Calculated properties

formula	system	theory	remark	energy required to break the bond at T = 0 K [eV]
gas-phase dissociation Ta(OMe)5 → Ta(OMe)4 + OCH3	-	B2GP-PLYP-D3(BJ)//ωB97X-D3(BJ)	not checked against measurements	4.56
dissociation of NiF$_2$ into NiF and F in the gas phase	-	B2GP-PLYP-D3(BJ)//ωB97X-D3(BJ)	not checked against measurements	4.69
the gas-phase dissociation Fe(iPr-amd) → Fe + iPr-amd	iPr-amd: N,N'-diisopropylacetamidinato	r²SCAN-D4//ωB97X-D3(BJ)	not checked against measurements; a ground state's spin is unsure	3.10
dissociation of SiH$_2$(NCO) into SiH(NCO) and H in the gas phase	-	CCSD(T)//ωB97X-D3(BJ)	not checked against measurements	2.51
gas-phase dissociation HfCp(NH2)2 → Hf(NH2)2 + Cp	-	ωB97M-V//ωB97X-D3(BJ)	not checked against measurements; the spin-orbit correction may lower a closed shell slightly too much	4.24
dissociation of SnOF into SnF and O in the gas phase	-	B2GP-PLYP-D3(BJ)//ωB97X-D3(BJ)	not checked against measurements	3.36
removal of O$_2$CH from gaseous Ga(O$_2$CH)$_2$ to leave Ga(O$_2$CH)	-	r²SCAN-D4//ωB97X-D3(BJ)	not checked against measurements	2.33
gas-phase dissociation MoO2Cl2(NMe3) → MoOCl2(NMe3) + O	-	r²SCAN-D4//ωB97X-D3(BJ)	not checked against measurements; a ground state's spin is unsure	5.94
the gas-phase dissociation PEt3 → PEt2 + C2H5	-	B2GP-PLYP-D3(BJ)//ωB97X-D3(BJ)	not checked against measurements	2.92
gas-phase dissociation Nb(NtBu)Br → NbBr + NtBu	-	ωB97M-V//ωB97X-D3(BJ)	not checked against measurements	5.31
dissociation of CCl$_2$BrI into CCl$_2$I and Br in the gas phase	-	ωB97M-V//ωB97X-D3(BJ)	not checked against measurements	2.17
gas-phase dissociation Htfac → CF3C(OH)CHCO + CH3	parent molecule: trifluoroacetylacetone (enol)	PBE0-D3(BJ)//ωB97X-D3(BJ)	not checked against measurements	3.82
gas-phase dissociation SnMe3(SMe) → SnMe2(SMe) + CH3	-	PBE0-D3(BJ)//ωB97X-D3(BJ)	not checked against measurements	2.78
gas-phase dissociation PHEt → PEt + H	-	B2GP-PLYP-D3(BJ)//ωB97X-D3(BJ)	not checked against measurements	3.14
gas-phase dissociation TiCp2Me → TiCp2 + CH3	-	PBE0-D3(BJ)//ωB97X-D3(BJ)	not checked against measurements	2.06
gas-phase dissociation SnMe(NH2)3 → SnMe(NH2)2 + NH2	-	r²SCAN-D4//ωB97X-D3(BJ)	not checked against measurements	2.86
the gas-phase dissociation B(OMe)3 → B(OMe)2 + OCH3	-	CCSD(T)//ωB97X-D3(BJ)	not checked against measurements	5.83
the gas-phase dissociation PMe2(NHMe) → PMe(NHMe) + CH3	-	ωB97M-V//ωB97X-D3(BJ)	not checked against measurements	2.97
loss of one Ga atom from Ga(PH$_3$) to give PH$_3$ in the gas phase	-	PBE0-D3(BJ)//ωB97X-D3(BJ)	not checked against measurements	0.33
dissociation of AlF$_2$Cl into AlFCl and F in the gas phase	-	r²SCAN-D4//ωB97X-D3(BJ)	not checked against measurements	6.48
the gas-phase dissociation Al(tBu)Cl2 → Al(tBu)Cl + Cl	-	B2GP-PLYP-D3(BJ)//ωB97X-D3(BJ)	not checked against measurements	5.00
the gas-phase dissociation Si2HCl5 → Si(SiCl3)Cl2 + H	parent molecule: pentachlorodisilane	r²SCAN-D4//ωB97X-D3(BJ)	not checked against measurements	3.53
gas-phase dissociation SiH3(nPr) → SiH2(nPr) + H	-	B2GP-PLYP-D3(BJ)//ωB97X-D3(BJ)	not checked against measurements	3.84
the gas-phase dissociation SnHBr2 → SnHBr + Br	-	ωB97M-V//ωB97X-D3(BJ)	not checked against measurements	1.87
gas-phase dissociation ZnCl(NEtMe) → Zn(NEtMe) + Cl	-	B2GP-PLYP-D3(BJ)//ωB97X-D3(BJ)	not checked against measurements	4.57
dissociation of SiH$_3$I into SiH$_3$ and I in the gas phase	-	CCSD(T)//ωB97X-D3(BJ)	not checked against measurements	3.07
removal of SiH$_3$ from gaseous GeH(SiH$_3$) to leave GeH	-	PBE0-D3(BJ)//ωB97X-D3(BJ)	not checked against measurements	2.41
gas-phase dissociation BH2(SMe) → BH(SMe) + H	-	CCSD(T)//ωB97X-D3(BJ)	not checked against measurements	4.39
dissociation of PbOCl$_2$ into PbOCl and Cl in the gas phase	-	CCSD(T)//ωB97X-D3(BJ)	not checked against measurements	1.75
dissociation of TiCl$_2$Br$_2$ into TiClBr$_2$ and Cl in the gas phase	-	PBE0-D3(BJ)//ωB97X-D3(BJ)	not checked against measurements	3.80
gas-phase dissociation SiH2(py) → SiH(py) + H	py: pyridine	CCSD(T)//ωB97X-D3(BJ)	not checked against measurements	3.07
the gas-phase dissociation GeF(dmamp) → GeF + dmamp	dmamp: 1-dimethylamino-2-methyl-2-propoxo	r²SCAN-D4//ωB97X-D3(BJ)	not checked against measurements	4.44